First-principles data

[PBEsol on r2SCAN+rVV10 geometries] freestanding (111)-oriented film of cubic HfO2 (P-43m, 5 cation layers thick), after adsorption of 1 HF per 44 Å² on each of the two surfaces (remark: not checked against measurements; the film left that phase as it relaxed, and what it became depends on the search; the bare film was held to its symmetry): binding energy per adsorbed HF relative to the pristine film (negative for favorable binding) = -2.341 eV
[HSE06 on r2SCAN+rVV10 geometries] freestanding ZrO2 membrane with (001) faces and 6 cation layers, derived from the polar oIII polymorph (Pca2_1), polarization axis c, -1.5% applied biaxial strain, 1 OH⁻ bound to the positively poled surface and as many H⁺ to the negatively poled one per 26 Å² cell (remark: not checked against measurements; rough, as the bare film leaves this phase): reaction energy relative to the bare film per pair of charges added to the surfaces, with uptake of H2O (negative if favorable) = -0.723 eV
[r2SCAN+rVV10] a free-standing (011) film of 8 cation layers cut from polar orthorhombic (Pca21) Hf0.5Zr0.5O2, polar axis c, Hf and Zr in alternate planes, 1×2 cell, with 3 × (F⁻ added on the positive face and O replaced by F on the negative face) per 75 Å² cell (remark: not checked against measurements; includes the effect of the field from its faces' net charge; rough, as the bare film leaves this phase): energy change relative to the clean slab per surface charge pair added, with HF uptake and H2O release (negative if favourable) = -2.352 eV